Simulation summary

amorphous SiO2 with 4.1 Si-CH3 per nm², etch step (*O)3Si(CH3) + HF(g) + NH3(g) → (*O)2SiF(CH3) + *OH + NH3(g) (HF breaking the Si-O back bond, with NH3 as the proton's relay), at the Si that starts bonded to O at 1.61, O at 1.64, O at 1.66 and C at 1.84 Å, whose 1.66 Å bond breaks, 1.45 nm² cell | rev-vdW-DF2//r²SCAN+rVV10 (remark: r2SCAN+rVV10 missed its lab check on barriers; a better way to the gas may need less; may include the release of crowding strain; one patch of a glass that a learned potential made; one site of one small amorphous model) | overall energy barrier (largest increase from any state to a subsequent one, including desorption): 0.75 eV
amorphous HfO2 with 6.7 F per nm², ligand transfer F* + In(CH3)3 → CH3* + InF(CH3)2, which hands CH3 to a top Hf atom (originally bonded to 5 F and 1 O), 1.19 nm² cell | HSE06-D3(BJ)//r²SCAN+rVV10 (remark: r2SCAN+rVV10 missed its lab check on barriers; a higher saddle may lie on the way; a lower path may exist; one patch of a glass that a learned potential made; the barrier may be largely the molecule's release from another site; the ligand ends on another atom; the surface is metastable, as it has a lower form) | overall barrier including desorption (largest rise from any state to a later one): 2.42 eV